When F loss from SiF₄* to form SiF₃* and F* on the Si-terminated (112) facet of tetragonal-phase MoSi₂ already carrying 7.3 Si adatoms per nm² (lateral cell area: 1.24 nm²) is calculated with harmonic transition-state theory on rev-vdW-DF2 (remark: this method missed its lab check on clean surfaces' barriers; the surface itself rearranges; the layer rearranges into a lower form than its reference; the search may have missed a lower arrangement of the layer), the log10 kb (s⁻¹ per site, unit coverages) at 300 °C is 1.6.
When loss of one H atom from adsorbed CH₃C(O)CHCC to the surface, forming CH₂C(O)CHCC* and H*, on Si-terminated CoSi₂(111) is calculated with harmonic transition-state theory on RPBE//rev-vdW-DF2, the log10 kb (s⁻¹ per site, unit coverages) at 300 °C is 6.5.
We ran harmonic transition-state theory on RPBE//rev-vdW-DF2 on cyclo[CH(SiI₂)CHCHCHCH]* → Cp(ads) + SiI₂* on the Co/Si-terminated (100) surface of CoSi (remark: the barrier may be far too high, as the path may not begin at the reactant's lowest pose) and found that its log10 kb (s⁻¹ per site, unit coverages) at 300 °C is 4.6.
When CHCC* → CH* + C2* on Al/Co-terminated CoAl(110) is calculated with harmonic transition-state theory on optB88-vdW//rev-vdW-DF2 (remark: the same calculation in rev-vdW-DF2 missed its lab check on barriers; the program warned about an electronic state; the barrier may be too low, as DFT didn't follow the whole path), the log10 kb (s⁻¹ per site, unit coverages) at 300 °C is 4.7.
We ran harmonic transition-state theory on RPBE//rev-vdW-DF2 on CH₃CH(CH₃)OH* dissociation to CH₃CH(CH₂)OH* + H* at the (111) surface of copper and found that its log10 kb (s⁻¹ per site, unit coverages) at 300 °C is 7.2 and its log10 of the reactive uptake coefficient per gas-surface collision at T = 300 °C is -20.2.
We ran harmonic transition-state theory on optB88-vdW//rev-vdW-DF2 on the NbI₅* + SiH₃* → NbI₄* + SiH₃I* step on the (101̄2) surface of NbSi₂ with Si termination (remark: the same calculation in rev-vdW-DF2 missed its lab check on barriers; the surface itself rearranges; only an estimate, as no saddle converged) and found that its log10 kb (s⁻¹ per site, unit coverages) at 300 °C is 3.2.
We ran harmonic transition-state theory on optB88-vdW//rev-vdW-DF2 on the reaction Al(CH3)3Cl* + TiCpCl2* → Ti(CH3)CpCl2* + Al(CH3)2Cl* on Al-terminated Al3Ti(110) (remark: the same calculation in rev-vdW-DF2 missed its lab check on barriers; an adsorbate has partly split; only an estimate, as no saddle converged) and found that its log10 kb (s⁻¹ per site, unit coverages) at 300 °C is 6.0.
We ran harmonic transition-state theory on r²SCAN+rVV10//rev-vdW-DF2 on the surface reaction Ru(CO)₅_ads → Ru(CO)₄_ads + CO_ads over Ru(0001) (remark: the same calculation in rev-vdW-DF2 missed its lab check on barriers; it probably has a faster way to split; a reactant or product has no intact minimum) and found that its log10 kb (s⁻¹ per site, unit coverages) at 300 °C is 10.1.
We ran harmonic transition-state theory on RPBE//rev-vdW-DF2 on the reaction Si2Cl6* → 2 SiCl3* on Si-terminated C54-TiSi2(111) (remark: only an estimate, as no saddle converged) and found that its log10 kb (s⁻¹ per site, unit coverages) at 300 °C is -5.1 and its log10 of the reactive uptake coefficient per gas-surface collision at T = 300 °C is -20.7.
We ran harmonic transition-state theory on optB88-vdW//rev-vdW-DF2 on the reaction Mo(PhEt)2* → Mo(cyclo[C(CHCH3)CHCHCHCHCH])(PhEt)* + H* on Mo(321) (PhEt: ethylbenzene) (remark: the same calculation in rev-vdW-DF2 missed its lab check on barriers; close to its periodic image, so may depend on the cell's size) and found that its log10 kb (s⁻¹ per site, unit coverages) at 300 °C is 2.9.
When the reaction Cu(dmap)* → Cu* + dmap* on Al-terminated θ-CuAl2(001) (dmap: 1-dimethylamino-2-propoxide) is calculated with harmonic transition-state theory on rev-vdW-DF2 (remark: this method missed its lab check on barriers; the surface itself rearranges; the saddle has no imaginary mode on a rigid slab), the log10 kb (s⁻¹ per site, unit coverages) at 300 °C is 7.8.
When loss of one I atom from adsorbed Al(CH₃O)I to the surface, forming Al(CH₃O)* and I*, on Al-terminated Al₃Ta(110) is calculated with harmonic transition-state theory on rev-vdW-DF2 (remark: this method missed its lab check on barriers; the surface itself rearranges; a lower minimum than the products' lies just after the saddle), the log10 kb (s⁻¹ per site, unit coverages) at 300 °C is 10.9.